Simulation summary

We ran r2SCAN on AgSn (P63/mmc) and found that its wavenumber of the lowest-lying optical phonon at the Brillouin zone centre (negative if imaginary) is 71.38 cm^-1.
We ran PET-OMAD-S (machine-learned potential) on Sr₂InVO₆ (P4/mmm, no. 123) and found that its wavenumber of the lowest-lying optical phonon at the Brillouin zone centre (negative if imaginary) is -392.9 cm^-1.
When Co₄B₃ (C2/c, no. 15) is calculated with PET-OMat-S (machine-learned potential), the wavenumber of the lowest-lying optical phonon at the Brillouin zone centre (negative if imaginary) is 111.0 cm^-1.
When MoCSi (I4mm, no. 107) (+0.8% biaxial strain in the (001) plane) is calculated with PET-OMat-S (machine-learned potential), the wavenumber of the lowest-lying optical phonon at the Brillouin zone centre (negative if imaginary) is 181.2 cm^-1.